formula & space group & functional & remark & result \\
\hline
CaPH & P21/m & DFT-r2SCAN & - & calculated smallest direct gap 1.01 eV \\
Cu₂ZnO₄ & Pbcm & DFT-r2SCAN & - & CBM effective mass 0.98 m_e \\
TiPd8Ge2 & C2/m & DFT-r2SCAN & - & ρλ along the worst axis 42.8 ×10⁻¹⁶ Ω m² \\
C₁₄H₁₆N₂ & P2₁/c & r2SCAN+rVV10 & - & H–N nearest-neighbor distance 1.01 Å; C–H nearest-neighbor distance 1.08 Å; C–N nearest-neighbor distance 1.36 Å \\
AcTeCl & Pnma & r2SCAN+rVV10 & - & formation energy relative to the convex hull 0.0 meV/atom; E_coh 5.00 eV atom⁻¹; ρ 7.03 g/cm^3; formation energy per atom including spin-orbit coupling -2.440 eV atom⁻¹ \\
VMoCo₆ & P4/mmm & DFT-r2SCAN & - & net magnetization 0.34 μB/atom \\
SnN2Se2 & C2/m & r2SCAN+rVV10 shifted to the HSE06 gap & - & calculated absorption onset relative to the band gap 0.59 eV; photon energy at which the direct absorption coefficient reaches 10 μm⁻¹ 3.11 eV; direct optical absorption coefficient α at λ = 589 nm 1.3 per μm; photovoltaic efficiency limit of a 0.5 μm film from direct optical transitions 14.6 % \\
BaVSe₃ & P2₁/m & r2SCAN+rVV10 & - & V–Se nearest-neighbor distance 2.26 Å; Ba–Se nearest-neighbor distance 3.30 Å \\
LiMnFeF6 & P321 & r2SCAN+U & - & ratio of bulk modulus to shear modulus 2.32; longitudinal sound velocity 5.45 km/s; transverse elastic wave velocity v_t 2.85 km/s; Debye-averaged speed of sound 3.19 km/s; θ_D 421 K; minimum phonon thermal conductivity 1.2 W/m-K \\
Rb₃Pm₂HoSe₆ & C2/m & r2SCAN+rVV10 shifted to the HSE06 gap & 4f levels left out & photon energy at which the direct absorption coefficient reaches 1 μm⁻¹ 3.33 eV; calculated absorption onset relative to the band gap 0.66 eV; photon energy at which the direct absorption coefficient reaches 10 μm⁻¹ 3.44 eV; direct optical absorption coefficient α at λ = 589 nm 0.00 per μm; photovoltaic efficiency limit of a 0.5 μm film from direct optical transitions 1.7 % \\
CeFe₂Ge₂ & I4/mmm & DFT-r2SCAN & - & ΔH_f -0.44 eV atom⁻¹ \\
C₁₀H₁₁Cl₂NO₂ & Pc & r2SCAN+rVV10 shifted to the HSE06 gap & - & photon energy at which the direct absorption coefficient reaches 1 μm⁻¹ 3.44 eV; calculated absorption onset relative to the band gap 0.07 eV; photon energy at which the direct absorption coefficient reaches 10 μm⁻¹ 4.04 eV; direct optical absorption coefficient α at λ = 589 nm 0.00 per μm; photovoltaic efficiency limit of a 0.5 μm film from direct optical transitions 1.3 % \\